At the r2SCAN+SOC level, the v_La^{×} defect (next to 16 Al) in tetragonal Al7AuLa2 [P4mm] (relative to the pure elements, supercell of 40 atoms) shows a formation energy E_f of 3.67 eV.
At the SOGGA level, a (010) slab of monoclinic In5Se [Cm] (film 7.7 angstroms in thickness) (remark: doubtful: it includes the strain energy of another functional's geometry) shows a specific surface energy of 0.43 J/m^2.
At the HSE12s level, the (11-20) surface of LaFe2Si [R3m] (3.9 Å film) (remark: doubtful) shows a workfunction of 3.77 eV.
According to r2SCAN+D3(BJ), a neutral Se vacancy (site 4 of 4) in TiZr2TaSe8 [C2/m] (24-atom cell) has an average displacement of first-nearest-neighbor atoms away from the defect site of 0.009 angstrom and a greatest distance moved by any host atom of 0.020 angstrom.
According to PBEsol, a thin (0001)-oriented layer of Co3Fe2 (~8 Å slab cut parallel to {111} of the cubic parent structure, with Pd occupying the outermost Co sites) has a workfunction of 4.45 eV.
According to HISS, a (001) slab of monoclinic NbO4Zr [C2/m] (film 19.2 angstroms in thickness) (remark: doubtful: it includes the strain energy of another functional's geometry) has a specific surface energy of 1.04 J/m^2.
According to r2SCAN, Li3Al2GaO6 [Cm] has a volume per atom of 10.2 Å³/atom.
At the WC level, the v_Ca^{×} defect (site 1 of 2) in tetragonal ordered Ca4As2.5P0.5 [I-4] (relative to the pure elements, supercell of 28 atoms) (remark: doubtful: it includes the strain energy of another functional's geometry) shows a formation energy E_f of 3.12 eV.
According to PBEsol, a (001) slab of orthorhombic LiO [Pnma] (film 6.2 angstroms in thickness) has an electron affinity χ of 2.19 eV.
At the r2SCAN level, a neutral Ta vacancy (site 2 of 2) in Ta4InC2P [P-6m2] (32-atom cell) shows an average displacement of first-nearest-neighbor atoms away from the defect site of -0.002 angstrom and a greatest distance moved by any host atom of 0.088 angstrom.
According to N12-SX, the Sn_Au defect in tetragonal Au2Nb3 [I4/mmm] (sublattice concentration 1/10) has a density of states N(E) averaged over approximately EF ± 0.4 eV of 0.418 states/eV per atom.
According to HSE06, monoclinic MoO4Zn [C2/m] has a unit-cell parameter a of 10.35 angstrom, a length of lattice vector b of 9.366 angstrom and a c lattice constant of 7.015 angstrom.
At the LDA level, an atomically thin sheet of monoclinic Bi4GeSnTe8 [P2/m] (1-layer-thick film) shows a calculated electronic band gap of 0.63 eV.
According to HSE12s, the (110) surface of SrFeO2Cl [C2/m] (10.8 Å film) (remark: not the ground state) has an ionisation energy of 6.27 eV.
At the PET-OMat-S (machine-learned potential) level, WCr5 [P-1] shows a volume per atom of 12.4 Å³/atom.
At the PBEsol level, tetragonal Co2FeNi [P4mm] shows an incompressibility of 221 GPa.